When the tellurium–vacancy pair moving on the silicon sublattice in beta-SiC (path: the lowest for long-range travel, charge +1) is calculated with r²SCAN (remark: a rival form or path lies close; it may have changed its form; not checked against measurements), the migration energy at -2% biaxial strain in the (001) plane for the most favorable orientation is 5.792 eV and the migration energy at +2% biaxial strain in the (001) plane for the most favorable orientation is 4.962 eV.